* BeK$_{4}$As$_{2}$ [R$\bar{3}$m]: PET-MAD-S 1.6+D3(BJ) (machine-learned potential) (remark: without LO-TO splitting) top zone-centre optical mode 809 cm-1